First-principles data

When Cr on C's site in 3C-SiC [F-43m] (charge +2, 2 unpaired electrons, Cr relaxed off the site, like an interstitial beside a vacancy) is calculated with HSE06 (remark: from a small supercell, whose images affect the defect strongly; the force constants are rough), the radial force constant for the shortest Cr–C contact (counting C atoms neighbouring Cr or its unrelaxed site) is 8.1 eV/Å², the spring constant for stretching between chromium and each of the 2nd through 3rd closest carbon atoms adjacent to it or to its initial position is 7.5 eV/Å², the Cr–Si stretching force constant for the 3 nearest Si atoms among the neighbors of Cr and of its initial site is 13.4 eV/Å², the longitudinal spring constant between chromium and its 4th through 5th nearest silicon atoms among the neighbors of its relaxed and initial positions is 5.5 eV/Å² and the Cr–Si bond-stretching force constant (6th closest Si atom among the neighbours of Cr and of its original site) is -1.4 eV/Å².